Simulation summary

At the r2SCAN+rVV10 level, an inhibitor layer of butanethiol (bound by BuSH + NH2* → C4H9S* + NH3) on α-cristobalite SiO2(101) with 4.9 NH2 per nm² (1.63 nm² cell) (remark: this method missed its lab check on layers' densities and losses; the slab has a lower form; this layer may not form) shows a reaction energy per added molecule (from 3.7 to 4.3 per nm²) of -0.18 eV and a reaction energy per added molecule (from 4.3 to 4.9 per nm²) of -0.25 eV. According to rev-vdW-DF2, an ordered monolayer of the amine C12H27N (R-NH2 → RNH2*, R = dodecyl) on bare Ru(0001) (remark: not checked against measurements; a small difference, which magnifies errors) has a reaction energy per added molecule (on going from 3.97 to 4.54 per nm², negative if favourable) of -1.4 eV and a reaction energy per added molecule (on going from 4.54 to 5.29 per nm², negative if favourable) of -1.5 eV.